First-principles data

According to rev-vdW-DF2, MoO(N(CH3)2)* → Mo(N(CH3)2)* + O* on Mo(110) (remark: this method missed its lab check; no saddle, as the path falls straight to the products) has a barrier along the proposed path, relative to the adsorbed reactant of 0.40 eV. According to optB88-vdW//rev-vdW-DF2, the reaction CH3CH(CH3)C(CH3)CH3* → CH3C(CH3)C(CH3)CH3* + H* on Ru(0001) (remark: the same calculation in rev-vdW-DF2 missed its lab check; no saddle, as the path falls straight to the products) has a barrier along the proposed path, relative to the adsorbed reactant of 0.26 eV.